Task: estimate the PBEsol on HSE06 geometries result for the (Ge_Al–V_Al) defect complex in α-Al₂O₃ [R3̄c, #167] (charge +1, spin 3/2, about C3 symmetry, nucleus: Al with 6 O at 1.84 to 1.99 Å, 1.87 Å from the atom with the most spin, mean of 3 alike) (remark: a state with opposed spins is lower; the ground state is unsure; the isotropic part lacks core polarization).
Answer: isotropic ²⁷Al HFCC -5.83 MHz and axial part b of the aluminum-27 hyperfine interaction (A∥ = A_iso + 2b) 0.33 MHz

Q: What does DD-PBE0 on HSE06 geometries give for the point defect Al_N in wurtzite AlN [P6₃mc, #186] (charge +1, spin 3/2, about C3v symmetry, nucleus: Al with 4 Al at 2.37 to 2.39 Å, part of the defect and with the most spin) (remark: the isotropic part lacks core polarization)?
A: The isotropic ²⁷Al HFCC is 63.3 MHz and the axial part b of the aluminum-27 hyperfine interaction (A∥ = A_iso + 2b) is -0.67 MHz.

Task: estimate the DD-PBE0 on HSE06 geometries result for the (Al_Si–V_N) defect complex in beta-Si₃N₄ (charge -1, spin 1/2, on the N site with 3 Si at a mean 1.73 Å, about Cs symmetry, nucleus: Al with 3 N at 1.87 to 1.89 Å, part of the defect, 2.72 Å from the atom with the most spin) (remark: the isotropic part lacks core polarization).
Answer: isotropic ²⁷Al HFCC -46.9 MHz and axial part b of the aluminum-27 hyperfine interaction (A∥ = A_iso + 2b) 6.60 MHz

Q: What does hybrid DFT (HSE06) give for the (Al_Si–Niᵢ) defect complex in diamond cubic Si (charge 0, spin 1/2, about Cs symmetry, nucleus: Al with 1 Ni at 2.36 Å and 4 Si at 2.39 to 2.56 Å, part of the defect, 2.36 Å from the atom with the most spin) (remark: the isotropic part lacks core polarization)?
A: The isotropic ²⁷Al HFCC is 5.75 MHz and the axial part b of the aluminum-27 hyperfine interaction (A∥ = A_iso + 2b) is 13.2 MHz.